DFT results

r2SCAN meta-GGA gives a neutral strontium-site vacancy (VSr) (next to 6 Pt) in Sr-Pt-Ga compound Sr4Pt3Ga (Pmm2) (32-atom cell, from the pure elements) a defect formation enthalpy ΔHf of 3.14 eV.
DFT-LDA predicts that Y2GaSi2 (P4/mbm) has a DOS within ~0.4 eV of EF of 0.376 states/eV per atom.
r²SCAN-L predicts that tellurium on the silicon site (TeSi) in akimotoite (MgSiO3) (1 in 8) (remark: doubtful: it includes the strain energy of another functional's geometry) has an energy of substitution of 7.92 eV.
r²SCAN+SOC predicts that silicon on the aluminum site (SiAl) in CsCl-type AlCo (1 in 16) has a DOS within ~0.4 eV of EF of 0.518 states/eV per atom.
DFT (PBEsol) gives a neutral scandium-on-palladium antisite (ScPd) (next to 3 Mg, 6 Pd, 4 Sc and 1 Sn) in Mg-Sc-Pd-Sn compound MgSc2Pd4Sn (R-3m) (32-atom cell, from the pure elements) a defect formation enthalpy ΔHf of 1.81 eV.
r²SCAN+D3(BJ) predicts that the HgSr2AsSb(100) surface (Cmc21) (6.9 Å film) has a surface formation energy of 0.79 J m-2.
HSEsol gives Ti2NiPtAl10 (I4/mmm) a mean atomic volume of 15.5 Å³ per atom.
HSE06 hybrid DFT gives MgCd5SeTe5 (Pm) a computed max. energy gap near EF of 1.600 eV and a computed HOMO-LUMO energy gap ΔEHL of 1.600 eV.